{"compound": "As1 Ba2 P1", "space_group": "No. 8", "method": "r2SCAN+rVV10", "theoretical band gap [eV]": 0.16}